Computed values

| Compound | Space group | Theory | Ce site magnetic moment without the 4f moments on Tm [Bohr magnetons] |
|---|---|---|---|
| TmCeLi2Se4 | #10 | r²SCAN | 1.01 |